Simulation summary

When low-density a-InGaZnO4 containing one V_O, ρ = 4.75 g cm⁻³ is calculated with DD-PBE0 (remark: a learned potential made the glass; not checked against measurements; in r2SCAN it would probably ionise first at most sites; a larger cell would probably lower r2SCAN's barrier at most sites), the standard deviation among sites of the lowest single-hop migration barrier of the vacancy, charge state 0 is 0.60 eV.